tetragonal P42/nmc phase of HfO2 with La (6.25% of cation sites) and Al (6.25% of cation sites), charge-balanced by vacancies on 3.12% of the O sublattice, zero pressure, one Hf28La2Al2O62 SQS; r2SCAN+rVV10 (remark: the tetragonal cell is distorted, and is tetragonal only on average); mean Bader charge of La 2.16 e; mean Bader charge of Hf 2.73 e; mean Bader charge of Al 2.58 e; mean Bader charge of O -1.38 e
cubic Mo [Im-3m], interstitial Cl (Cl_i), Cl2 partial pressure of 1 bar, provided no compound precipitates; r2SCAN+rVV10 on rescaled r2SCAN geometries (remark: not checked against measurements); log10 of the solubility in Cl atoms per host atom (100 °C) -87.0; log10 of the solubility in Cl atoms per host atom (400 °C) -50.1; log10 of the solubility in Cl atoms per host atom (800 °C) -33.0